Calculated properties

We ran r2SCAN on Li2CuHfO4 in I-4m2, no. 119 and found that its distance to the convex hull is 62 meV atom⁻¹, its energy of cohesion is 5.48 eV atom⁻¹, its calculated density is 6.83 g/cc and its formation energy with SOC is -2.385 eV atom⁻¹.